When a substitutional Ag impurity at the Rh site (Ag_Rh) in Al5Rh (I4/mcm, No. 140) (dopant: Ag, 25%) is calculated with HISS, the mean density of states in a window of roughly ±0.4 eV centred on EF is 0.215 states/eV per atom.